DFT results

At the r2SCAN level, K₂NbO₃(OH) (#1) shows a crystal density of 3.65 g/cc, an E_hull (compound itself excluded from the hull) of 6 meV per atom and a cohesive energy Ec of 5.00 eV/atom. According to r2SCAN, SrCu₂Sb₂ (#129) has a crystal density of 6.79 g/cc, an E_hull (compound itself excluded from the hull) of -2 meV per atom, a cohesive energy Ec of 3.44 eV/atom and a total DOS at the Fermi energy of 0.29 per eV per atom. According to r2SCAN, CsKWO4 (Cmcm) has a crystal density of 4.55 g/cc, an E_hull (compound itself excluded from the hull) of 20 meV per atom and a cohesive energy Ec of 5.34 eV/atom. According to r2SCAN, Zr5Ge3B (P-1) has a crystal density of 6.90 g/cc, an E_hull (compound itself excluded from the hull) of 151 meV per atom, a cohesive energy Ec of 5.91 eV/atom and a total DOS at the Fermi energy of 0.61 per eV per atom. At the PBEsol level, Ti₂Au (#139) shows a crystal density of 9.77 g/cc and a total DOS at the Fermi energy of 0.41 per eV per atom. According to HSE06, BaN (#12) has a crystal density of 4.07 g/cc. According to r2SCAN, LuNiCd4 (Cmcm) has a crystal density of 9.26 g/cc, an E_hull (compound itself excluded from the hull) of 44 meV per atom, a cohesive energy Ec of 2.38 eV/atom and a total DOS at the Fermi energy of 0.46 per eV per atom. According to r2SCAN, LuHfPb (#129) has a crystal density of 12.24 g/cc, a cohesive energy Ec of 4.90 eV/atom and a total DOS at the Fermi energy of 0.44 per eV per atom.